Calculated properties

Crystal, Case, Theory, Remark, Average distance from Pb to its nearest neighbors [Å], Shortest nearest-neighbour bond length at the lead atom [Å], Maximum nearest-neighbour distance of Pb [Å], Pb off-centering distance [Å], Mean undoped-host bond length at the substitution site [Å]
lead-doped R3m InGaZnO4 with a dopant concentration of 1.4×10²¹ cm⁻³ (11.1% of the indium sites), "crystal with Ga and Zn in separate layers, periodic array of neutral dopants, at the undoped r2SCAN lattice, site symmetry m", r2SCAN meta-GGA, not checked against measurements; the cell's shape limits the site symmetry, 2.312, 2.301, 2.325, 0.09, 2.188